GaTiSbO₆ (space group #102); r2SCAN meta-GGA (remark: signs depend on the cell's orientation); piezoelectric strain coefficient (d15): -1.9 pC/N; piezoelectric strain coefficient (d31): -1.0 pC/N; piezoelectric strain coefficient (d33): 0.8 pC/N
Ag₂Ge₃Te₄ (space group #12); r²SCAN and r²SCAN+rVV10 (remark: has imaginary modes); electronic permittivity: 31.6; refractive index: 5.62; birefringence: 2.381; reflectance below the gap: 0.487; electronic polarisability: 51.8 Å³ per formula unit; highest polar longitudinal frequency: 173 cm-1
KFe(CO)₃(CN)₃ (space group #148); r²SCAN+rVV10; mean on site force constant (K): 47 N/m; mean on site force constant (Fe): 700 N/m; mean on site force constant (C): 757 N/m; mean on site force constant (O): 625 N/m; mean on site force constant (N): 637 N/m
ordered Hg₀.₅Zn₀.₅Se (space group #31); r²SCAN+rVV10; theoretical least direct gap: 0.34 eV; theoretical band gap with spin-orbit coupling: 0.28 eV